Simulation summary

revPBE+U predicts that SnPbZrTiO6 [R3m] has a bulk modulus K of 99 GPa. Stillinger-Weber (force field) gives Zn5SSe2Te2 [Cm] a bulk modulus K of 82 GPa.